EuPdSi3 in Cmmm / PBE+U / net magnetization 0.00 μ_B/atom
SnSi2Ge3 in I-4m2 / MACE-MPA-0 (machine-learned potential) / elastic tensor component C$_{44}$ 33.75 GPa
NiPt in P$\bar{6}$m2, no. 187 / LAK / calculated band gap 0.00 eV; vs measured: Pt0.5Ni0.5 (alloy, disordered fcc, Fm-3m): band gap 0 eV (a metal, no gap)
wurtzite AlAs / LDA / mass density 3.764 g/cm³ / average distance from each atom to its closest neighbor 2.442 Å / lattice constant a 3.982 Å / unit cell dimension c 6.548 Å / d$_{min}$(Al–any atom) 2.442 Å; vs measured: AlAs (zincblende, F-43m): density 3.7 g/cm³ (298 K)
V$_{2}$Ni$_{2}$O$_{3}$F$_{9}$ in C2, no. 5 / r2SCAN / maximum local spin moment 1.770 Bohr magnetons
Te-I, -1% biaxial strain parallel to (0001) / PBEsol+D3(BJ) / strain-induced change in total energy 1.118 meV per atom / mean in-plane normal stress in the tension-positive convention -0.564 GPa
B2Ca2CuO6 in R-3m, #166, under 12 GPa pressure / PBE / lattice constant a 4.973 Å / unit cell dimension c 15.36 Å / mass density 3.958 g/cm³ / average distance from each atom to its closest neighbor 1.627 Å / Ca-site bond length averaged over the 16 nearest neighbours 2.761 Å
TiO$_{2}$ in P6$_{4}$22, no. 181 / SevenNet-l3i5 (machine-learned potential) / E$_{f}$ -3.01 eV atom⁻¹; vs measured: TiO2 (phase not stated): formation enthalpy -944.7 kJ/mol (298 K)